DFT results

compound & system & functional & remark & isotropic ⁵⁵Mn hyperfine coupling a [MHz] & axial ⁵⁵Mn hyperfine coupling b (A∥ = a + 2b) [MHz] \\
\hline
Ga1 N1 & Mn-vacancy pair (Mn$_\text{Ga}$–Va$_\text{N}$), charge +2, spin 3/2, about Cs symmetry, nucleus: Mn with 3 N at 1.90 to 1.91 Å, part of the defect and with the most spin & DD-PBE0 on HSE06 geometries & transition-metal guests' couplings missed their lab check; may be spin-contaminated; the orbital term is left out, and may be large & -12.3 & -19.6 \\